Relaxed structures from a DFT study of the aqueous cleavage of the Ti-N bond of Ti(OH)3-NH2 (a cluster model of the oxidised surface of a nitride of Ti) by HF2⁻; 3 further explicit waters

They can include metastable forms and fragments. Learned potentials proposed many of the starting structures.

An intermediate (2 F, 12 H, 1 N, 6 O and 1 Ti atoms, charge -1, singlet), relaxed in B3LYP-D4 in a continuum of water:
22
pbc="F F F"
O 0.396 2.123 -1.985
Ti 0.311 1.239 -0.586
O 1.403 -0.327 -0.966
O -0.148 -0.062 1.519
N -1.25 2.469 0.443
F 1.529 2.103 0.548
F -1.952 -1.663 0.488
O -1.477 0.163 -1.129
O 2.446 -1.216 1.355
O 0.119 -2.813 -0.777
H -1.437 -0.206 -2.025
H 2.194 -0.948 0.432
H -0.823 -0.746 1.278
H -2.087 2.613 -0.127
H -0.896 3.395 0.696
H 0.617 -1.972 -0.893
H 0.686 -0.554 1.666
H -1.737 -0.609 -0.506
H 1.905 -0.305 -1.794
H 2.437 -2.185 1.343
H -1.55 2.018 1.311
H -0.686 -2.517 -0.29

The reactants' complex (2 F, 12 H, 1 N, 6 O and 1 Ti atoms, charge -1, singlet), relaxed in B3LYP-D4 in a continuum of water:
22
pbc="F F F"
O -1.385 -2.331 -0.453
Ti -1.402 -0.484 -0.096
O -3.002 -0.094 -0.236
O -0.704 1.45 0.458
N -1.368 -0.844 2.071
F 1.686 -0.508 -2.263
F 1.644 1.504 1.181
O 2.727 1.77 -1.27
O -0.694 0.017 -2.014
O 1.065 -0.922 0.286
H -0.527 -2.776 -0.374
H -0.859 0.928 -2.303
H -1.278 1.979 1.03
H -1.981 -1.62 2.335
H -0.425 -1.089 2.385
H 1.428 -0.885 -0.633
H 2.363 1.726 -0.354
H 2.386 0.947 -1.694
H 0.267 1.545 0.802
H 0.313 -0.182 -2.185
H -1.663 -0.031 2.618
H 1.41 -0.098 0.709

An intermediate (2 F, 12 H, 1 N, 6 O and 1 Ti atoms, charge -1, singlet), relaxed in B3LYP-D4 in a continuum of water:
22
pbc="F F F"
O -0.321 -1.616 -1.154
Ti -1.063 -0.283 0.511
O -2.666 -0.571 0.196
O -0.485 -1.695 1.66
N -0.693 1.226 -1.123
F 2.274 -1.123 -1.035
F 1.4 0.195 0.632
O 1.787 0.676 -2.991
O -1.093 1.159 1.777
O 0.289 0.811 4.079
H -0.669 -1.419 -2.037
H 0.665 -1.583 -1.24
H -1.11 -2.418 1.815
H 0.123 1.044 -1.72
H -1.5 1.301 -1.747
H 0.423 -0.146 4.136
H 2.035 -0.025 -2.347
H 1.458 0.194 -3.764
H 1.866 -0.408 -0.117
H -1.942 1.592 1.946
H -0.557 2.153 -0.713
H -0.222 0.935 3.236

An intermediate (2 F, 12 H, 1 N, 6 O and 1 Ti atoms, charge -1, singlet), relaxed in B3LYP-D4 in a continuum of water:
22
pbc="F F F"
O -0.583 -0.858 -1.082
Ti -1.432 0.257 0.627
O -3.018 -0.095 0.286
O -0.789 -1.215 1.703
N -1.184 1.905 -0.886
F 1.754 -1.825 -1.304
F 0.979 0.971 0.878
O 1.57 -2.553 1.287
O -1.555 1.601 1.97
O 2.715 0.363 -0.627
H -0.855 -0.624 -1.981
H 0.344 -1.25 -1.159
H -1.425 -1.931 1.844
H -1.438 1.651 -1.844
H -1.756 2.714 -0.633
H 2.391 -0.541 -0.981
H 0.733 -2.066 1.487
H 1.712 -2.364 0.332
H 1.752 0.725 0.203
H -2.437 1.944 2.176
H -0.213 2.226 -0.91
H 2.738 0.965 -1.388
